DFT results

compound	symmetry	case	method	remark	result
gaseous CoFCl⁺	-	quintet, cation of: chlorofluorocobalt	ωB97X-D3(BJ)	-	ZPE 0.088 eV
TiSi$_2$	Fddd, No. 70	isolated 0.21 nm thick (001) slab, 1 layer of atoms, conduction along [1$\bar{1}$0] at a temperature of 300 K, axes a, b, c in order of increasing length	PBEsol on rescaled r²SCAN geometries	not checked against measurements	width-normalized ballistic conductance at ΔE$_F$ = -0.2 eV 4.36 G₀/nm; width-normalized ballistic conductance at ΔE$_F$ = -0.1 eV 4.16 G₀/nm; width-normalized ballistic conductance at ΔE$_F$ = +0.1 eV 3.39 G₀/nm; width-normalized ballistic conductance at ΔE$_F$ = +0.2 eV 3.40 G₀/nm
amorphous InGaZnO4	-	O atom (bonded to 1 Ga and 2 Zn; 3.12 Å from the defect) at an O vacancy holding one H (charge -1; as H on metal; the missing O was bonded to 2 Ga and 2 Zn; nearest metals Zn at 2.0 Å, Ga at 2.0 Å, Zn at 2.0 Å, Ga at 2.4 Å and Zn at 3.3 Å)	r2SCAN	such values missed their lab check; a learned potential made the glass; metals trap two of the electrons, and in HSE06 such forms are almost never as stable as charge +1	nuclear quadrupole coupling constant C_Q of ¹⁷O -3.34 MHz; η$_Q$ 0.65
amorphous 4:2:3 indium-gallium-zinc oxide	-	Ga atom (neighbours O at 1.82, 1.83, 1.84 and 1.89 Å; nearest metal Ga at 3.04 Å), quenched structure 4, no defects	LAK ΔSCF on r²SCAN geometries	not checked against measurements; a learned potential made the glass	Ga 2p core-level shift (CLS) from the mean Ga binding energy in the pristine film -0.13 eV
single Pd atom on S-deficient freestanding monolayer 1T-TiS$_2$, with a closest pair of S atoms removed from the top and bottom surfaces	-	-	HSE06+rVV10 on r²SCAN+rVV10 geometries	the same calculation in r2SCAN+rVV10 missed its lab check; includes a lasting relaxation of the sheet; the empty opening is metastable	binding energy at the global-minimum site with respect to the free atom, positive if bound 3.49 eV; transition-state energy relative to the isolated atom, for passage through the sheet -2.90 eV; energy change from an adatom on the pristine sheet to the most stable site -0.36 eV; energy change from an adatom on the pristine sheet to the transition state for crossing the sheet 0.23 eV
the reaction Ti(CH3NCH2)(N(CH3)2)2(Cp)* → Ti(N(CH3)2)2(Cp)* + CH3NCH2* on Al-terminated Al3Ti(110)	-	-	optB88-vdW//rev-vdW-DF2	the same calculation in rev-vdW-DF2 missed its lab check	forward activation barrier from the adsorbed reactant 0.54 eV
bare Ru(0001)	-	tetrakis(tert-butoxo)hafnium adsorbed on a full inhibitor layer of butanal (bound by butanal → C4H7O* + ½ H2; 3.8 per nm²), 1.57 nm² cell, gas at 10 Pa	transition-state theory on optB88-vdW//r²SCAN+rVV10	not checked against measurements; with estimated vibrations	log₁₀ of the equilibrium fractional surface coverage of the undissociated molecule at 250 °C, reactions excluded -4.6
Al(C2H5)2(MeCp) adsorbed on Al/Sc-terminated Al3Sc(111)	-	-	rev-vdW-DF2	-	shortest adsorbate-surface Al-Al bond length 2.82 Å; nearest-neighbour Al_ads–Sc_surf distance 2.99 Å; nearest-neighbour C_ads–Sc_surf distance 2.50 Å; nearest-neighbour H_ads–Sc_surf distance 2.19 Å; longest aluminum-carbon bond length in the adsorbate 2.27 Å; longest intra-adsorbate C-C bond length 1.54 Å
TaNF$_4$* → TaF$_4$* + N* on ε-TaN(10$\bar{1}$1) (N-terminated)	-	-	harmonic transition-state theory on RPBE//rev-vdW-DF2	the saddle has no imaginary mode on a rigid slab; the barrier may be too low, as DFT didn't follow the whole path	200 °C forward rate constant, log10(k/s⁻¹) -2.4; 300 °C forward rate constant, log10(k/s⁻¹) 0.3; 400 °C forward rate constant, log10(k/s⁻¹) 2.1; 300 °C reverse rate constant per site at unit coverages, log10(k/s⁻¹) 4.6
gaseous Ti(N(CH3)2)2Cl2	-	10 Pa in 100 Pa N$_2$	unimolecular rate theory on PBE0-D3(BJ)	the same calculation in ωB97M-V missed its lab check on main-group rates	log10(k$_{tot}$/s⁻¹) for one-step unimolecular decomposition at 100 °C -11.0; log10(k$_{tot}$/s⁻¹) for one-step unimolecular decomposition at 200 °C -4.7; log10(k$_{tot}$/s⁻¹) for one-step unimolecular decomposition at 300 °C -1.2; log10(k$_{tot}$/s⁻¹) for one-step unimolecular decomposition at 400 °C 0.9; T$_{dec}$ (total one-step unimolecular decomposition rate = 0.01 s⁻¹) 270 °C
gaseous [Ga(NEt2)]2	-	-	PBE0-D3(BJ)	-	min. d(Ga-N) (central atom–ligand) 2.145 Å; longest Ga–N coordination distance at the Ga center 2.154 Å; intrinsic atomic orbital charge on the central Ga 0.25 e; Bader charge of the central Ga atom 0.61 e; M–M distance, where M is the central atom 3.257 Å
the gas-phase dissociative electron attachment e⁻ + CF3OCH3 → CF3O⁻ + CH3	-	parent molecule: methyl trifluoromethyl ether	CCSD(T)//ωB97X-D3(BJ)	not checked against measurements	thermodynamic threshold (T = 0 K) -0.36 eV